Q: What does GGA-PBEsol give for the band of the antisymmetric Mo-Cl stretch of Cl bonded to Mo (one mode per cell) at the reacting site before the step O-MoCl4* + H2S → O-MoCl3(SH)* + HCl (earlier: MoCl5 binds at O-H and loses Cl as HCl) on SiO2(101) (α-cristobalite, 4.9 single silanols/nm²) (1.6 nm² cell)?
A: The average length of the stretching bonds is 2.236 Å.